First-principles data

Crystal & Symmetry & System & Method & Result \\
\hline
YTaO4 & P21 & H atom occupying an O lattice site (H_O) (site 2 of 4), 1 in 16 & GGA-PBEsol & net μ_spin per cell 1 μB; largest atomic spin magnetic moment 0.572 μB \\
TiPdSi2(010) surface & P21/m & 5.3 Å film & GGA-PBEsol & surface formation energy 1.59 J m-2 \\